Simulation summary

Crystal, Symmetry, Method, Mean atomic volume [Å³ per atom]
Ba2InSbO6, Fm-3m, HSE06, 14.2
tetragonal Ge₅Te₂, "P4̄m2, no. 115", rev-vdW-DF2, 27.6
tetragonal NbW₄Ge₂Si₈, "I4/mmm, no. 139", PBEsol, 13.8
rhombohedral Ti₃B₂C₂, "R3̄m, no. 166", PBEsol, 9.3